Crystal; Space group; Case; Method; Remark; Result
ZrAl₂Si; I4/mmm, No. 139; -; PBEsol; -; theoretical Eg 0.00 eV
SrTeO3; P21/c; Se substituting for Te, 1 in 8; MACE-MPA-0 (machine-learned potential); -; substitution energy 0.40 eV
Sr₃Au₄Al₂; C2/m, No. 12; -; r2SCAN; -; ΔEf -0.74 eV atom⁻¹
LaYCu₄O₈; I4̄, No. 82; -; MACE-MPA-0 (machine-learned potential); -; K0 144 GPa
Y4SiSe3; I4/mmm; neutral Se vacancy (site 2 of 2), 32-atom cell, from the pure elements; r2SCAN+SOC; -; formation enthalpy 4.67 eV
In₆Ga₄As₃P₃Sb₄; C222, No. 21; -; PBEsol; doubtful: it relaxed to a cell whose proportions differ from the given one's by over 8%; ΔEf -0.14 eV atom⁻¹
PdNb₂Te₆; C2/m, No. 12; -; rVV10; -; ΔEf -0.34 eV atom⁻¹
LaBi2Sb2; Cmcm; (010) surface, 13.7 Å film; LDA; -; electron work function 4.44 eV